Calculated properties

compound & symmetry & functional & result \\
\hline
Sr$_{3}$MgRu$_{2}$O$_{9}$ & #164 & r2SCAN & density-of-states mass of conduction electrons 6.1 m_e; N$_{C}$ (300 K) 3.8e+20 cm⁻³; splitting between the lowest CB and the next like-spin CB 0.17 eV; hole mass 3.0 m_e; hole DOS mass m$_{dh}$ 11 m_e; N$_{V}$ (300 K) 9.2e+20 cm⁻³ \\
Rb$_{2}$ZnBiH & #11 & r2SCAN+rVV10 & density-of-states mass of conduction electrons 0.57 m_e; N$_{C}$ (300 K) 1.1e+19 cm⁻³; energy offset of the second conduction band from the first 0.27 eV; hole mass 0.36 m_e; hole DOS mass m$_{dh}$ 3.1 m_e; N$_{V}$ (300 K) 1.4e+20 cm⁻³ \\
Rb$_{5}$AgP$_{2}$ & #194 & r2SCAN+rVV10 & density-of-states mass of conduction electrons 0.27 m_e; N$_{C}$ (300 K) 3.6e+18 cm⁻³; energy offset of the second conduction band from the first 0.70 eV; hole mass 2.2 m_e; hole DOS mass m$_{dh}$ 4.2 m_e; N$_{V}$ (300 K) 2.2e+20 cm⁻³ \\
RbOsTeO6 & P312 & r2SCAN & density-of-states mass of conduction electrons 3.0 m_e; N$_{C}$ (300 K) 1.3e+20 cm⁻³; splitting between the lowest CB and the next like-spin CB 0.58 eV; hole mass 4.7 m_e; hole DOS mass m$_{dh}$ 6.6 m_e; N$_{V}$ (300 K) 4.3e+20 cm⁻³ \\
Ca3PdP2 & Pnma & r2SCAN & density-of-states mass of conduction electrons 2.0 m_e; N$_{C}$ (300 K) 7.3e+19 cm⁻³; energy offset of the second conduction band from the first 0.00 eV; hole mass 0.55 m_e; hole DOS mass m$_{dh}$ 2.1 m_e; N$_{V}$ (300 K) 7.7e+19 cm⁻³ \\
sodium yttrium sulfate (NaY(SO$_{4}$)$_{2}$) & #11 & r2SCAN & density-of-states mass of conduction electrons 6.6 m_e; N$_{C}$ (300 K) 4.3e+20 cm⁻³; energy offset of the second conduction band from the first 0.00 eV; hole mass 5.3 m_e; hole DOS mass m$_{dh}$ 10 m_e; N$_{V}$ (300 K) 8.4e+20 cm⁻³ \\
RbCePo$_{2}$ & #194 & r2SCAN+rVV10 & density-of-states mass of conduction electrons 22 m_e; N$_{C}$ (300 K) 2.6e+21 cm⁻³; splitting between the lowest CB and the next like-spin CB 0.00 eV; hole DOS mass m$_{dh}$ 27 m_e; N$_{V}$ (300 K) 3.5e+21 cm⁻³; separation of the two highest valence bands in the VBM spin channel 0.00 eV \\
TiFe$_{3}$Si$_{2}$ & #164 & r2SCAN & density-of-states mass of conduction electrons 11 m_e; N$_{C}$ (300 K) 8.9e+20 cm⁻³; energy offset of the second conduction band from the first 0.00 eV; hole mass 0.34 m_e; hole DOS mass m$_{dh}$ 0.30 m_e; N$_{V}$ (300 K) 4.1e+18 cm⁻³ \\
LiCaYBr$_{6}$ & #163 & r2SCAN+rVV10 & density-of-states mass of conduction electrons 3.4 m_e; N$_{C}$ (300 K) 1.6e+20 cm⁻³; energy offset of the second conduction band from the first 0.00 eV; hole mass 1.8 m_e; hole DOS mass m$_{dh}$ 2.6 m_e; N$_{V}$ (300 K) 1e+20 cm⁻³ \\
KCrUO$_{6}$(NO$_{3}$) & #14 & r2SCAN & density-of-states mass of conduction electrons 13 m_e; N$_{C}$ (300 K) 1.2e+21 cm⁻³; energy offset of the second conduction band from the first 0.00 eV; hole mass 8.2 m_e; hole DOS mass m$_{dh}$ 5.4 m_e; N$_{V}$ (300 K) 3.2e+20 cm⁻³ \\
Cs$_{3}$Hg$_{2}$F$_{9}$ & #164 & r2SCAN & density-of-states mass of conduction electrons 2.4 m_e; N$_{C}$ (300 K) 9.3e+19 cm⁻³; splitting between the lowest CB and the next like-spin CB 0.02 eV; hole mass 3.0 m_e; hole DOS mass m$_{dh}$ 4.3 m_e; N$_{V}$ (300 K) 2.2e+20 cm⁻³ \\
RhI3 & R-3 & r2SCAN+rVV10 & density-of-states mass of conduction electrons 6.2 m_e; N$_{C}$ (300 K) 3.8e+20 cm⁻³; energy offset of the second conduction band from the first 0.00 eV; hole mass 2.3 m_e; hole DOS mass m$_{dh}$ 7.3 m_e; N$_{V}$ (300 K) 4.9e+20 cm⁻³ \\
CaPuBr$_{6}$ & #148 & r2SCAN+rVV10 & density-of-states mass of conduction electrons 6.6 m_e; N$_{C}$ (300 K) 4.2e+20 cm⁻³; splitting between the lowest CB and the next like-spin CB 0.22 eV; energy of the opposite-spin conduction band minimum above the CBM 1.20 eV; hole mass 2.3 m_e; hole DOS mass m$_{dh}$ 1.8 m_e \\
Rb$_{3}$Co$_{2}$F$_{9}$ & #5 & r2SCAN+U & density-of-states mass of conduction electrons 19 m_e; N$_{C}$ (300 K) 2.2e+21 cm⁻³; splitting between the lowest CB and the next like-spin CB 0.15 eV; hole DOS mass m$_{dh}$ 28 m_e; N$_{V}$ (300 K) 3.7e+21 cm⁻³; separation of the two highest valence bands in the VBM spin channel 0.09 eV \\
gadolinia (Gd$_{2}$O$_{3}$) & #206 & r2SCAN & density-of-states mass of conduction electrons 0.39 m_e; N$_{C}$ (300 K) 6.1e+18 cm⁻³; splitting between the lowest CB and the next like-spin CB 0.34 eV; energy of the opposite-spin conduction band minimum above the CBM 0.20 eV; hole mass 4.9 m_e; hole DOS mass m$_{dh}$ 3.9 m_e \\
PtSi$_{64}$ & #215 & r2SCAN & density-of-states mass of conduction electrons 0.28 m_e; N$_{C}$ (300 K) 3.7e+18 cm⁻³; energy offset of the second conduction band from the first 0.40 eV; hole mass 0.43 m_e; hole DOS mass m$_{dh}$ 0.93 m_e; N$_{V}$ (300 K) 2.3e+19 cm⁻³ \\